Simulation summary

Formula; System; Functional; Remark; Stretched Ru-O bond length in the TS geometry (bond breaking) [Å]; Transition-state imaginary-mode wavenumber with immobile slab atoms, sign dropped [cm^-1]; net Bader charge of the adsorbate at the transition state [e]; ZPE correction to the forward barrier [eV]
reaction Ru(hfac)2(CO)2* → Ru(hfac)(CO)2* + hfac* on Ru(0001); hfac: hexafluoroacetylacetonate; rev-vdW-DF2; the saddle is mainly another motion than the bond's breaking; 2.17; 39; -1.48; 0.01